crystal & space group & case & theory & remark & result \\
\hline
CsLi7(P2O7)2 & P-1 & (001) surface & r2SCAN meta-GGA & - & energy of adsorption of H$_{2}$O at a metal or metalloid ion site -0.89 eV; energy of adsorption of NH$_{3}$ at a metal or metalloid ion site -0.65 eV; adsorption energy difference (H$_{2}$O minus NH$_{3}$) at a metal or metalloid cation site -0.24 eV \\
Ca$_{3}$Mo$_{2}$O$_{7}$ & Cc & (100) surface plane & r2SCAN+U & with the H2O split & energy of adsorption of H$_{2}$O at a metal or metalloid ion site -1.57 eV; adsorption energy difference (H$_{2}$O minus NH$_{3}$) at a metal or metalloid cation site -0.79 eV \\
MgMn$_{2}$O$_{8}$P$_{2}$ & P-1 & (001) surface plane & r2SCAN+U & - & energy of adsorption of H$_{2}$O at a metal or metalloid ion site -0.90 eV; energy of adsorption of NH$_{3}$ at a metal or metalloid ion site -1.03 eV; adsorption energy difference (H$_{2}$O minus NH$_{3}$) at a metal or metalloid cation site 0.13 eV \\
AlV3O9 & C2/c & (100) surface, on: cation, u: V 1.1 & r2SCAN+U with 1.1 eV on V & with the H2O split & energy of adsorption of H$_{2}$O at a metal or metalloid ion site -1.62 eV \\
Ba$_{3}$Ga$_{4}$O$_{9}$ & P-1 & (100) surface plane & r2SCAN meta-GGA & with the H2O split & energy of adsorption of H$_{2}$O at a metal or metalloid ion site -1.80 eV; adsorption energy difference (H$_{2}$O minus NH$_{3}$) at a metal or metalloid cation site -0.88 eV \\
Ca$_{2}$MgO$_{6}$Te & C2/m & (11-1) surface plane & r2SCAN meta-GGA & with the H2O split & energy of adsorption of H$_{2}$O at a metal or metalloid ion site -1.66 eV; adsorption energy difference (CO minus H$_{2}$O) at a metal or metalloid cation site 1.29 eV \\
Sr$_{2}$B$_{2}$O$_{5}$ (strontium pyroborate) & P2$_{1}$/c & (001) surface plane & r2SCAN meta-GGA & - & energy of adsorption of H$_{2}$O at a metal or metalloid ion site -0.57 eV; energy of adsorption of NH$_{3}$ at a metal or metalloid ion site -0.57 eV; adsorption energy difference (H$_{2}$O minus NH$_{3}$) at a metal or metalloid cation site 0.00 eV \\
DyCrO4 & I41/amd & (100) surface & r2SCAN+U & - & energy of adsorption of H$_{2}$O at a metal or metalloid ion site -0.86 eV; energy of adsorption of CO at a metal or metalloid ion site -0.38 eV; adsorption energy difference (CO minus H$_{2}$O) at a metal or metalloid cation site 0.47 eV \\